Computed values

Calculations on scandium-site hafnium (next to 2 As, 3 P and 1 Sb) in Sc₆P₃As₂Sb (P-1) (1 in every 18 substituted) with HSE06 yield a substitution energy of 0.44 eV. With HSE06, we obtain for phosphorus-site germanium (site 3 of 4) in In₄Al₃P₄As₃ (Cm) (1 in every 12 substituted) (remark: doubtful: it includes the strain energy of another functional's geometry) a substitution energy of 2.10 eV. Calculations on germanium-site bismuth in Cu₂FeGeSe₄ (Fmm2) (1 in every 4 substituted) with PBEsol yield a substitution energy of 0.54 eV. With SG4, we obtain for Sb substituting for Si (6-fold site) in Sn2GeSi3N8 (C2/m) (1 in 6) a substitution energy of 4.08 eV. With SevenNet-l3i5 (machine-learned potential), we obtain for In substituting for Mg in MgAl2O4 spinel (Fd-3m) (1 in 8) a substitution energy of 4.87 eV. Calculations on Ti substituting for Ta in TaVRh6 (P4/mmm) (1 in 4) with TM (remark: doubtful: it includes the strain energy of another functional's geometry) yield a substitution energy of -0.26 eV. Calculations on cadmium-site indium (site 2 of 4) in MgCd₄S₂Se₃ (Cm) (1 in every 12 substituted) with r2SCAN (remark: doubtful) yield a substitution energy of 0.95 eV. With PBEsol, we obtain for indium-site tin (site 2 of 5) in In₅Al₂PAs₆ (Imm2) (1 in every 10 substituted) a substitution energy of 0.91 eV. With PBEsol, we obtain for cobalt-site antimony in D019 WCo₃ (P6₃/mmc) (1 in every 18 substituted) a substitution energy of 1.87 eV. With MACE-MPA-0 (machine-learned potential), we obtain for indium-site cadmium in InSnBr₃ (R3c) (1 in every 6 substituted) a substitution energy of 0.39 eV. Calculations on indium-site tin (site 1 of 4) in In₄Al₃As₆Sb (Cm) (1 in every 12 substituted) with r2SCAN (remark: doubtful) yield a substitution energy of 1.39 eV. With r2SCAN+rVV10, we obtain for antimony-site germanium in Sn₂Sb₂Te₅ (P-3m1) (1 in every 8 substituted) (remark: doubtful) a substitution energy of 0.10 eV. Calculations on sulfur-site chlorine (site 1 of 3) in HfSn₃S₄Se₄ (P1) (1 in every 12 substituted) with SCAN+rVV10 (remark: doubtful: it includes the strain energy of another functional's geometry) yield a substitution energy of -0.90 eV. Calculations on iron-site hafnium in CsCl-type iron monosilicide (1 in every 16 substituted) with r2SCAN+rVV10 yield a substitution energy of 3.83 eV. Calculations on S substituting for Te (site 1 of 4) in Cd6HgSe3Te4 (Imm2) (1 in 8) with r2SCAN+D3(BJ)-ATM (remark: doubtful: it includes the strain energy of another functional's geometry) yield a substitution energy of -0.58 eV. Calculations on nickel-site platinum in Mg₂NiO₄ (Imma) (1 in every 4 substituted) with HSE06 (remark: doubtful: it includes the strain energy of another functional's geometry) yield a substitution energy of 0.12 eV.